Computed values

B3LYP-D4/C-PCM run on first intermediate in the aqueous cleavage of the Ge-Ge bond of Ge(OH)2F-GeH3 (a cluster model of germanium) by OH⁻, 3 further explicit waters, etchant at 1 mol/L, associative path; at this point: adduct finished: Ge-Ge distance (bond to the leaving group) = 2.438 Å